compound & symmetry & system & theory & remark & result \\
\hline
Zn₂InPN₄ & Pmn2₁ & - & DD-r²SCANH & - & calculated widest gap near the Fermi level 3.274 eV; calculated gap between filled and empty levels 3.274 eV \\
TiPtSi & Pnma & - & r²SCAN+SOC & - & calculated gap between filled and empty levels 0.000 eV \\
LaYGa₂Al₂ & P3̄m1 & (112̄0) surface, t_film = 4.3 Å & PBEsol & - & density of states within about 0.2 eV of the Fermi level 0.485 states/eV per atom \\
Mn₇AsP₃ & P6̄m2 & - & PET-OMat-S (machine-learned potential) & - & volume 12.5 Å³ per atom \\
ordered In₀.₃₇₅Ga₀.₃₇₅Al₀.₂₅Sb & Cm & Pb(Ga) center (site 1 of 3), 1-in-9 replacement & r2SCAN & - & lattice constant a 7.776 Å; lattice constant b 4.489 Å; lattice constant c 29.33 Å; mean distance from the doped site to its 4 nearest neighbours 2.946 Å; change in volume per atom 1.768 % \\
YCu₄As₂ & P4₂/mnm & - & PET-OMAD-S (machine-learned potential) & without LO-TO splitting & highest zone-center phonon 236 cm⁻¹ \\
Ni₄Cu₃Al₇ & Amm2 & Zn(Ni) center (site 3 of 4), doped with 25% zinc & HSE06 & - & density of states within about 0.4 eV of the Fermi level 0.219 states/eV per atom \\
Ti₃In₂ & - & (101̄1) thin film, ≈8-Å-thick layer, film plane {411} in the underlying cubic frame & MGGAC & - & magnetic moment 0.65 μB per atom \\
Sb₂SnTeSe₄ & P1 & - & MS-B86bl & doubtful: it includes the strain energy of another functional's geometry & formation energy -0.15 eV per atom \\
Ni₃PtSi₈ & Pm3̄m & - & MACE-MPA-0 (machine-learned potential) & - & bulk modulus 145 GPa \\
ScZr₂P & Cmcm & - & PET-MAD-S 1.6 (machine-learned potential) & - & bulk modulus 87 GPa \\
Hf3ZrO8 & C2/m & neutral Hf vacancy (site 2 of 2), 36-atom cell & r²SCAN+rVV10 & - & net spin moment of the cell 4 μB; largest spin moment on one atom 0.836 μB \\